Simulation summary

Ag2V3S6Se in P-62m, (10-10) surface, 4.7 Å film by PBEsol+DMFT → largest lasting moment of a d shell in the paramagnet 0.465 μB, largest instantaneous moment of a d shell 1.835 μB, mass enhancement of the quasiparticles 1.298